1. initially bare amorphous HfO2, then modified (O replaced by 2 Cl: 2.5 per nm²), recoil ejection of HfCl from the surface, kick along the outward normal to the group HfCl as a whole with ligands that it shared with its neighbours, which has 3 Hf-O, 3 Hf-Cl and 1 Cl-Hf bonds to the surface and whose Hf lies 3.63 Å below the highest atom, 1.19 nm² cell at 0 K, one trajectory after a recoil of 19.79 eV, the departing fragment being the kicked atoms with any ligands that hung on them, less any that have broken away: r²SCAN molecular dynamics (remark: may be off, as the trajectory didn't conserve energy well; a learned potential made the glass) Δz of the departing fragment at 410.27 fs 6.52 angstrom, Δz of the departing fragment at 452.27 fs 7.03 angstrom, Δz of the departing fragment at 506.12 fs 7.51 angstrom